DFT results

formula & symmetry & system & method & remark & result \\
\hline
Cu & #225 & ordered alloy formed by replacing 1 out of every 16 Cu atoms with Mg, neutral Cu$_{15}$Mg cell with Im-3m symmetry, [110] tension, lateral contraction and shears free to relax & r2SCAN & - & transverse strain (perpendicular to the load and to [001], at 8.1% tensile strain) 2.2 %; transverse strain (perpendicular to the load and to [001], at 8.8% tensile strain) 2.5 %; transverse strain (perpendicular to the load and to [001], at 10% tensile strain) 3.5 % \\
InAs & F-43m & in compression along [111], other stresses relaxed & r2SCAN & - & transverse strain (along [1-10], at 0.8% compressive strain) 0.2 %; transverse strain (along [1-10], at 2% compressive strain) 0.5 %; transverse strain (along [1-10], at 4% compressive strain) 1.0 %; transverse strain (along [1-10], at 6% compressive strain) 1.5 %; transverse strain (along [1-10], at 8% compressive strain) 2.1 %; transverse strain (along [1-10], at 10% compressive strain) 2.7 % \\
Co & #225 & under uniaxial tension along [110], all other stress components relaxed & PBEsol & past the first instability in PBEsol & transverse strain (along [001], at 6.2% tensile strain) -4.5 %; transverse strain (along [001], at 7.5% tensile strain) -5.6 %; transverse strain (along [001], at 8.6% tensile strain) -6.8 %; transverse strain (along [001], at 10% tensile strain) -8.3 %; transverse strain (along [001], at 12.5% tensile strain) -11.8 % \\
BN & #186 & hexagonal wurtzite, tensile loading parallel to [0001], cell otherwise free to deform & r2SCAN & - & transverse strain (along [2-1-10], at 1% tensile strain) 0.0 %; transverse strain (along [2-1-10], at 2.5% tensile strain) -0.1 %; transverse strain (along [2-1-10], at 5% tensile strain) -0.2 %; transverse strain (along [2-1-10], at 7.5% tensile strain) -0.4 %; transverse strain (along [2-1-10], at 8.8% tensile strain) -0.4 %; transverse strain (along [2-1-10], at 10% tensile strain) -0.5 % \\
vanadium aluminum carbide V$_2$AlC & #194 & Mn+1AXn (MAX) phase, pulled along [10$\bar{1}$0], remaining stress components fully relaxed & r2SCAN & - & transverse strain (along [-12-10], at 30% tensile strain) -2.0 %; transverse strain (along [-12-10], at 32.5% tensile strain) -2.1 % \\
Ni-Sn compound Ni$_3$Sn$_4$ & #12 & Ni$_3$Sn$_4$ structure type (b < c < a, β = 105°), uniaxial-stress tensile loading along [001] & r2SCAN & - & transverse strain (along [010], at 1% tensile strain) -0.4 %; transverse strain (along [010], at 2.5% tensile strain) -0.9 %; transverse strain (along [010], at 5% tensile strain) -1.9 %; transverse strain (along [010], at 7.5% tensile strain) -3.1 %; transverse strain (along [010], at 8.8% tensile strain) -3.7 %; transverse strain (along [010], at 10% tensile strain) -4.3 % \\
ruthenium silicide RuSi & #221 & constant hydrostatic P = 4 GPa, tension ∥ [111], other σ$_{ij}$ relaxed, σ and ε referenced to the state under P alone & r2SCAN & past the first instability in r2SCAN & transverse strain (perpendicular to the load and to [1-10], at 25% tensile strain) -6.3 %; transverse strain (perpendicular to the load and to [1-10], at 27.5% tensile strain) -6.8 %; transverse strain (perpendicular to the load and to [1-10], at 30% tensile strain) -7.3 %; transverse strain (perpendicular to the load and to [1-10], at 32.5% tensile strain) -7.8 % \\
InN & P63mc & wurtzite structure, in tension along [2-1-10], other stresses relaxed & r2SCAN & - & transverse strain (perpendicular to the load and to [0001], at 1% tensile strain) -0.4 %; transverse strain (perpendicular to the load and to [0001], at 2.5% tensile strain) -1.0 %; transverse strain (perpendicular to the load and to [0001], at 5% tensile strain) -2.1 %; transverse strain (perpendicular to the load and to [0001], at 7.5% tensile strain) -3.1 %; transverse strain (perpendicular to the load and to [0001], at 10% tensile strain) -4.3 %; transverse strain (perpendicular to the load and to [0001], at 12.5% tensile strain) -5.5 % \\